monoclinic LaAmI4 in #15 by r2SCAN+rVV10 shifted to the HSE06 gap -> calculated E_onset − E_g 0.02 eV, absorption threshold for vertical transitions at α = 10 μm⁻¹ 0.69 eV, coefficient of direct absorption for 589 nm light 17 per μm, ideal solar conversion efficiency of a 0.5 micron thick PV cell without phonon-assisted absorption 16.9 %